Computed values

With HSE06@PBE, we obtain for alpha-Ga₄GeO₈ (at 12 GPa) a computed smallest valence-to-conduction band gap at the same k-point of 4.508 eV.